HgCdSe2 (#115) by r²SCAN+rVV10 (remark: without LO-TO splitting) -> highest optical phonon frequency at Γ 183 cm^-1
CoIn(BO3)2 (#148) by r²SCAN+U -> ε_∞ 4.42, ε_ion 4.29, refractive index 2.10, birefringence Δn 0.216, reflectivity below the band gap 0.126, electronic polarizability volume 11.6 Å³ per formula unit